DFT results

We ran r2SCAN with HSE06 band edges on W-site Nb in Zn2WO4 (#15) (defect formation energy minimized over growth conditions) and found that its E_form (EF at midgap) is -0.04 eV.

When Ti2V3Fe (R-3m) is calculated with r²SCAN, the AU is 0.29.

When Y3IrPtAgIn3 (#174) is calculated with r²SCAN, the first (lowest) plasmon energy is 11.88 eV and the bandwidth of hyperbolic dispersion is 0.00 eV.

When CoP2O7 (#4) is calculated with r2SCAN+U, the V/N is 11.5 Å^3/atom.